Simulation summary

[r²SCAN with HSE06 band edges] NiSb2 on top of GaN(000-1) (remark: this method failed its lab check): electron Schottky barrier = 1.20 eV, hole Schottky barrier = 1.95 eV